Simulation summary

Bi2SSeTe, 2D form, -1.5% in-plane biaxial strain
functional: DFT (PBEsol)
energy relative to the unstrained cell: 4.024 meV/atom
mean in-plane stress, positive in tension: -1.315 N/m

YScAlN3 in Cm, +3% uniaxial strain along [010], other dimensions held
functional: PET-OMAD-S (machine-learned potential)
energy relative to the unstrained cell: 10.97 meV/atom
uniaxial stress, positive in tension: 10.07 GPa

orthorhombic titanium orthosilicate in Cmmm, no. 65, +0.8% uniaxial strain parallel to [100]
functional: rigid-ion Morse (force field)
energy relative to the unstrained cell: 0.605 meV/atom
uniaxial stress, positive in tension: 2.522 GPa

orthorhombic BaAg2SnS4 in I222, no. 23, +1% (001) biaxial strain
functional: DFT (PBEsol)
energy relative to the unstrained cell: 1.185 meV/atom
mean in-plane stress, positive in tension: 0.835 GPa

orthorhombic InAlN2 in Pmn21, no. 31, +3% (001) biaxial strain
functional: PET-MAD-S 1.6 (machine-learned potential)
energy relative to the unstrained cell: 23.43 meV/atom
mean in-plane stress, positive in tension: 9.327 GPa

Zr2Br5Cl3 in P1, -1.2% biaxial strain in the (010) plane
functional: DFT-LDA
energy relative to the unstrained cell: 1.074 meV/atom
mean in-plane stress, positive in tension: -0.528 GPa

tetragonal Ba2TiSnO6 in P4/mmm, no. 123, (001) biaxial strain, ε_∥ = +2.4%, ε_⊥ = 0
functional: SCAN
energy relative to the unstrained cell: 18.12 meV/atom
mean in-plane stress, positive in tension: 8.738 GPa

monoclinic HfSnS2Se2 in P2/m, no. 10, +3% (100) biaxial strain
functional: DFT-LDA
energy relative to the unstrained cell: 15.26 meV/atom
mean in-plane stress, positive in tension: 3.537 GPa

c-boron nitride, -2% (001) biaxial strain
functional: PBE+D4
energy relative to the unstrained cell: 14.05 meV/atom
mean in-plane stress, positive in tension: -19.36 GPa

monoclinic HfZr2TiN4 in P2/m, no. 10, (001) biaxial strain, ε_∥ = +3.6%, ε_⊥ = 0
functional: PET-OMAD-S (machine-learned potential)
energy relative to the unstrained cell: 46.65 meV/atom
mean in-plane stress, positive in tension: 17.38 GPa

rhombohedral MoSeTe in R3m, no. 160, (0001) biaxial strain, ε_∥ = +2%, ε_⊥ = 0
functional: PET-OMat-S+D3(BJ) (machine-learned potential)
energy relative to the unstrained cell: 10.08 meV/atom
mean in-plane stress, positive in tension: 3.641 GPa

Fe3Au3O8 in R32, -3% biaxial strain in the (0001) plane, other dimensions held
functional: CHGNet 0.3.0 (machine-learned potential)
energy relative to the unstrained cell: 20.32 meV/atom
mean in-plane stress, positive in tension: -9.331 GPa

monoclinic zirconium tetraiodide in P2/c, no. 13, uniaxial [100] strain of +2.4%, laterally clamped
functional: PET-OMAD-S+D3(BJ) (machine-learned potential)
energy relative to the unstrained cell: 1.904 meV/atom
uniaxial stress, positive in tension: 0.684 GPa

monoclinic Ta2MoReS8 in Cm, no. 8, -1.2% (100) biaxial strain
functional: PBE+D3(BJ)
energy relative to the unstrained cell: 4.510 meV/atom
mean in-plane stress, positive in tension: -3.200 GPa

rutile (titanium dioxide), +3% uniaxial strain parallel to [110]
functional: MACE-MPA-0 (machine-learned potential)
energy relative to the unstrained cell: 10.21 meV/atom
uniaxial stress, positive in tension: 9.816 GPa

rhombohedral MgZn4O5 in R3m, no. 160, +2% (10-10) biaxial strain
functional: rigid-ion Morse (force field)
energy relative to the unstrained cell: 5.054 meV/atom
mean in-plane stress, positive in tension: 3.450 GPa

orthorhombic Ta3NbO10 in Amm2, no. 38, (001) biaxial strain, ε_∥ = +1.6%, ε_⊥ = 0
functional: SevenNet-l3i5 (machine-learned potential)
energy relative to the unstrained cell: 5.593 meV/atom
mean in-plane stress, positive in tension: 3.084 GPa

orthorhombic Ta3WVC5 in Imm2, no. 44, -1% (001) biaxial strain
functional: MACE-MPA-0 (machine-learned potential)
energy relative to the unstrained cell: 4.301 meV/atom
mean in-plane stress, positive in tension: -6.541 GPa

monoclinic Ti2V2Si3Ge in Pm, no. 6, -2.4% uniaxial strain parallel to [100]
functional: MACE-MPA-0 (machine-learned potential)
energy relative to the unstrained cell: 7.237 meV/atom
uniaxial stress, positive in tension: -6.907 GPa

tetragonal Co3Ni4Cu in P4mm, no. 99, -2% uniaxial strain parallel to [100]
functional: EAM (force field)
energy relative to the unstrained cell: 3.152 meV/atom
uniaxial stress, positive in tension: -4.703 GPa

rutile magnesium fluoride in P42/mnm, no. 136, (001) biaxial strain, ε_∥ = +2%, ε_⊥ = 0
functional: SevenNet-0 (machine-learned potential)
energy relative to the unstrained cell: 5.153 meV/atom
mean in-plane stress, positive in tension: 3.477 GPa

K2TaNbO6 in P4/mmm, -1.2% uniaxial strain along [001]
functional: PET-OMat-S (machine-learned potential)
energy relative to the unstrained cell: 2.238 meV/atom
uniaxial stress, positive in tension: -4.608 GPa

HfSn3S8, 2D form, +2% in-plane biaxial strain
functional: DFT (PBE)
energy relative to the unstrained cell: 7.629 meV/atom
mean in-plane stress, positive in tension: 1.508 N/m

Sn2Ge3SiN8 in Cm, +0.5% biaxial strain in the (001) plane
functional: PET-OMAD-S (machine-learned potential)
energy relative to the unstrained cell: 0.803 meV/atom
mean in-plane stress, positive in tension: 2.424 GPa

orthorhombic germanium difluoride in Pnma, no. 62, +3% uniaxial strain parallel to [010]
functional: rev-vdW-DF2
energy relative to the unstrained cell: 1.370 meV/atom
uniaxial stress, positive in tension: 1.168 GPa

orthorhombic In2Ga3Sb5 in Imm2, no. 44, -1.2% uniaxial strain parallel to [100]
functional: PET-MAD-S 1.6 (machine-learned potential)
energy relative to the unstrained cell: 0.875 meV/atom
uniaxial stress, positive in tension: -0.766 GPa

trigonal W4SSe7 in P3m1, no. 156, +1% (0001) biaxial strain
functional: PET-OMAD-S+D3(BJ) (machine-learned potential)
energy relative to the unstrained cell: 3.036 meV/atom
mean in-plane stress, positive in tension: 2.582 GPa

rhombohedral HfZr2Nb2O10 in R-3m, no. 166, -2% (0001) biaxial strain
functional: SevenNet-0 (machine-learned potential)
energy relative to the unstrained cell: 6.819 meV/atom
mean in-plane stress, positive in tension: -4.994 GPa

Ta in Im-3m, -1% biaxial strain in the (001) plane
functional: CHGNet 0.3.0 (machine-learned potential)
energy relative to the unstrained cell: 1.280 meV/atom
mean in-plane stress, positive in tension: -1.139 GPa

LuH3O3 in P63, +1.5% biaxial strain in the (11-20) plane
functional: PET-MAD-S 1.6 (machine-learned potential)
energy relative to the unstrained cell: 1.889 meV/atom
mean in-plane stress, positive in tension: 2.470 GPa

orthorhombic Zn7SSe6 in Imm2, no. 44, uniaxial [100] strain of +2.4%, laterally clamped
functional: DFT (PBEsol)
energy relative to the unstrained cell: 3.938 meV/atom
uniaxial stress, positive in tension: 2.581 GPa

cubic Y4Bi3Sb in Pm-3m, no. 221, +4.5% shear deformation between [110] and [001]
functional: DFT-LDA
remark: doubtful
energy relative to the unstrained cell: 2.443 meV/atom